compound  symmetry  functional  volume [Å³ per atom]
trigonal MoVTe4  P-3m1  r²SCAN+rVV10  26